r2SCAN meta-GGA gives monoclinic Na2CaHfO4 [Cm] a crystal density of 5.39 g cm⁻³, a formation energy with respect to competing phases of 73 meV/atom and an atomization energy per atom of 5.61 eV atom⁻¹.
r2SCAN+rVV10 predicts that triclinic BaBe2Cl6 [P1] has a crystal density of 3.02 g cm⁻³ and an atomization energy per atom of 4.11 eV atom⁻¹.
r2SCAN meta-GGA predicts that monoclinic Pr4O5Se [Pm] has a crystal density of 6.53 g cm⁻³ and a formation energy with respect to competing phases of 88 meV/atom.
r2SCAN meta-GGA predicts that Li2Cu3Al [R-3m] has a crystal density of 4.56 g cm⁻³, a formation energy with respect to competing phases of 16 meV/atom, an atomization energy per atom of 3.21 eV atom⁻¹ and a density of states at the Fermi level of 0.31 per eV per atom.
r2SCAN+rVV10 gives cotunnite-type SnCl2 [Pnma] a crystal density of 3.90 g cm⁻³ and an atomization energy per atom of 3.24 eV atom⁻¹. Experimentally, it has a density of 3.95 g/cm³ (orthorhombic, 298 K) and a cohesive energy of 870.6 kJ/mol (atomisation enthalpy at 298 K).
r2SCAN+rVV10 gives orthorhombic YPoSe [Immm] a crystal density of 7.15 g cm⁻³, a formation energy with respect to competing phases of 57 meV/atom, an atomization energy per atom of 4.71 eV atom⁻¹ and a density of states at the Fermi level of 0.16 per eV per atom.
r2SCAN meta-GGA gives rhombohedral LiCaIrH6 [R3m] a crystal density of 3.92 g cm⁻³, a formation energy with respect to competing phases of 140 meV/atom and an atomization energy per atom of 3.26 eV atom⁻¹.
r2SCAN+rVV10 predicts that tetragonal Tl4SnS3 [I4cm] has a crystal density of 7.96 g cm⁻³, a formation energy with respect to competing phases of 48 meV/atom and an atomization energy per atom of 3.16 eV atom⁻¹. As measured, Tl4SnS3 (P4/ncc) has a density of 7.85 g/cm³ (directly measured density).
r2SCAN meta-GGA gives hexagonal Ti2WC3 [P63/mmc] a crystal density of 8.64 g cm⁻³, a formation energy with respect to competing phases of -12 meV/atom, an atomization energy per atom of 7.44 eV atom⁻¹ and a density of states at the Fermi level of 0.04 per eV per atom.
r2SCAN+U predicts that rhombohedral Ni2CrSbO6 [R3] has a crystal density of 6.16 g cm⁻³ and a formation energy with respect to competing phases of 6 meV/atom.
r2SCAN meta-GGA gives hexagonal UAl3C3 [P63/mmc] a crystal density of 6.72 g cm⁻³, a formation energy with respect to competing phases of -50 meV/atom, an atomization energy per atom of 5.91 eV atom⁻¹ and a density of states at the Fermi level of 0.18 per eV per atom.
r2SCAN+U predicts that Li5VO2F4 [P31m] has a crystal density of 3.32 g cm⁻³ and a formation energy with respect to competing phases of 46 meV/atom.